DFT results

According to PBEsol+SOC, the lanthanum tin oxide La2SnO (P4/nmm) has a density of states within about 0.2 eV of the Fermi level of 0.268 states/eV per atom.

At the PBEsol level, the scandium titanium oxide Sc2TiO (P63/mmc) shows a density of states within about 0.2 eV of the Fermi level of 0.849 states/eV per atom.

At the WC level, Ba4AsSe3 (Pm-3m) shows a density of states within about 0.2 eV of the Fermi level of 0.522 states/eV per atom, a shear modulus (Hill average) of 19.59 GPa, a Young's modulus (Hill average) of 50.37 GPa, an elastic constant C11 of 85.81 GPa, an elastic constant C12 of 15.84 GPa and an elastic constant C44 of 13.01 GPa.

According to r2SCAN, ordered Mg2PdGa0.5Al0.5 (P-6m2) has a density of states within about 0.2 eV of the Fermi level of 0.302 states/eV per atom.

According to PBEsol, intermetallic HfNbRuNi (P4mm) (remark: doubtful) has a density of states within about 0.2 eV of the Fermi level of 0.970 states/eV per atom.

According to PBEsol, intermetallic Fe5Pb (P-3m1) (in the Fe5Ge lattice) has a density of states within about 0.2 eV of the Fermi level of 0.769 states/eV per atom, a spin polarisation near the Fermi level of -20.88 % and a largest spin moment on one atom of 2.302 μB.

According to LAK, the silver ruthenium nickel carbide AgRuNi2C (P4/mmm) (in the MgRuNi2C lattice) has a density of states within about 0.2 eV of the Fermi level of 0.885 states/eV per atom, a spin polarisation near the Fermi level of -44.81 % and a largest spin moment on one atom of 0.255 μB.

At the PBEsol level, TiB (I41/amd) shows a density of states within about 0.2 eV of the Fermi level of 0.555 states/eV per atom, a shear modulus (Hill average) of 199.7 GPa, a Young's modulus (Hill average) of 459.9 GPa, an elastic constant C11 of 474.1 GPa, an elastic constant C12 of 97.99 GPa and an elastic constant C13 of 95.46 GPa. Experimentally, TiB (phase not stated) has a Young's modulus of 371 GPa (reinforcing phase in titanium alloy).

According to r2SCAN, intermetallic Ti4RhCo3 (P4/mmm) has a density of states within about 0.2 eV of the Fermi level of 0.758 states/eV per atom, a spin polarisation near the Fermi level of 58.40 % and a largest spin moment on one atom of 1.462 μB.

At the LDA level, ordered Zr0.5Ti0.5NiGe2 (P4mm) shows a density of states within about 0.2 eV of the Fermi level of 0.693 states/eV per atom.

At the PBEsol level, BaNdMn2O6 (P4/mmm) shows a density of states within about 0.2 eV of the Fermi level of 0.978 states/eV per atom, a spin polarisation near the Fermi level of 92.45 % and a largest spin moment on one atom of 3.114 μB.

According to LAK, the calcium cobalt arsenide Ca2Co3As4 (P4mm) has a density of states within about 0.2 eV of the Fermi level of 0.514 states/eV per atom, a spin polarisation near the Fermi level of -17.44 % and a largest spin moment on one atom of 1.310 μB.

According to r2SCAN, intermetallic Ru2NiAl3 (P4/mmm) (under uniaxial strain of +1.6% in the [001] direction) has a density of states within about 0.2 eV of the Fermi level of 0.512 states/eV per atom, an energy relative to the unstrained cell of 2.369 meV/atom and a uniaxial stress, positive in tension of 4.159 GPa.

At the vdW-DF2 level, Pb2Hg3SeTe4 (Immm) shows a density of states within about 0.2 eV of the Fermi level of 0.400 states/eV per atom.

According to mBEEF, In2Al2NAs3 (Pmm2) (under uniaxial strain of -2% in the [001] direction) has a density of states within about 0.2 eV of the Fermi level of 0.021 states/eV per atom.

At the vdW-DF2 level, intermetallic Ir2PtNi (Pmm2) shows a density of states within about 0.2 eV of the Fermi level of 1.217 states/eV per atom and a mean Fermi velocity of 3.155 10⁵ m/s.